First-principles data

Within DFT-r2SCAN, a Si vacancy with N in place of C beside it near the interface of nitrided SiO2 on the polar faces of 4H-SiC (3.2 Å into the 4H-SiC from interface 1 (4H-SiC Si face (0001), SiO₂ nitrided)) (remark: one site in one model; the defect moves or rebonds away from this site; its rebonding leaves an atom further out short of a bond; not checked against measurements) is found to have a passivation reaction energy (negative if exothermic) exchanging atoms with N2 molecules and graphite (Fermi level at mid-gap of 4H-SiC) of -2.95 eV.